| Formula | Symmetry | Case | Functional | Remark | DOS within ~0.4 eV of E$_{F}$ [states/eV per atom] |
|---|---|---|---|---|---|
| Mg$_{4}$Au$_{3}$Ga | #123 | Sn substituting for Ga, 1 of 4 replaced | BEEF-vdW | doubtful | 0.286 |